r2SCAN+rVV10 with HSE06 band edges gives a film of cubic aluminum(100) on hexagonal magnesium telluride (10-10), fit 3 (remark: this method failed a lab check: a barrier's change between two metals on one substrate) a barrier height ΦBn of 1.59 eV and a barrier height ΦBp of 1.52 eV.
r2SCAN+rVV10 with HSE06 band edges gives P-31m Ta2N(10-10) on Pmc21 AlGaN2(100) [wurtzite (11-20)] (remark: this method failed a lab check: a barrier's change between two metals on one substrate) a barrier height ΦBn of 2.06 eV and a barrier height ΦBp of 2.33 eV.
r2SCAN+rVV10 with HSE06 band edges gives a film of hexagonal ruthenium(10-11) on trigonal silica(10-10) (remark: this method failed a lab check: a barrier's change between two metals on one substrate) a barrier height ΦBn of 3.70 eV and a barrier height ΦBp of 4.16 eV.
r2SCAN with HSE06 band edges gives the tin/indium arsenide (110) metal-semiconductor junction (remark: this method failed a lab check: a barrier's change between two contacts on one III–V crystal; this method failed a lab check: a barrier's change between two nitrides or other such compounds on Si or Ge) a barrier height ΦBn of -0.393 eV and a barrier height ΦBp of 0.643 eV.
r2SCAN+rVV10 with HSE06 band edges gives a film of cubic silver(100) on monoclinic hafnium oxide (11-1) (remark: this method failed a lab check: a barrier's change between two metals on one substrate) a barrier height ΦBn of 1.63 eV and a barrier height ΦBp of 4.03 eV.
r2SCAN+rVV10 with HSE06 band edges gives ruthenium dioxide (110)/single-layer gallium telluride (remark: this method failed a lab check: a barrier's change between two contacts, against spectra) a barrier height ΦBn of 1.40 eV and a barrier height ΦBp of 0.723 eV.
r2SCAN+rVV10 with HSE06 band edges gives R-3m PtCoO2(0001) on P63/mmc WSe2(0001) (remark: this method failed a lab check: a barrier's change between two metals on one substrate) a barrier height ΦBn of 0.472 eV and a barrier height ΦBp of 0.944 eV.
r2SCAN+rVV10 with HSE06 band edges predicts that a film of hexagonal nickel nitride (10-11) on cubic copper(I) iodide (110) (remark: this method failed a lab check: a barrier's change between two metals on one substrate) has a barrier height ΦBn of 1.66 eV and a barrier height ΦBp of 0.895 eV.
r2SCAN+rVV10 with HSE06 band edges predicts that a film of cubic TmTl(100) on cubic lithium chloride (100), fit 2 (remark: this method failed a lab check: a barrier's change between two metals on one substrate; 4f levels left out) has a barrier height ΦBn of 2.32 eV and a barrier height ΦBp of 5.57 eV.
r2SCAN+rVV10 with HSE06 band edges predicts that a film of hexagonal Ti2AlC(0001) on cubic carbon(100), fit 2 (remark: this method failed a lab check: a barrier's change between two metals on one substrate) has a barrier height ΦBn of 3.93 eV and a barrier height ΦBp of 1.37 eV.
r2SCAN with hybrid band edges predicts that amorphous Ta0.6Ge0.4O1.67N0.42 on 4H-SiC (remark: a learned potential made the glass; this method failed a lab check: barrier for electrons) has a CBO (Ta0.6Ge0.4O1.67N0.42 relative to 4H-SiC) of 0.0800 eV.
r2SCAN+rVV10 with HSE06 band edges gives a film of tetragonal pentatungsten trisilicide (110) on cubic copper(I) iodide (110) (remark: this method failed a lab check: a barrier's change between two metals on one substrate) a barrier height ΦBn of 1.45 eV and a barrier height ΦBp of 1.10 eV.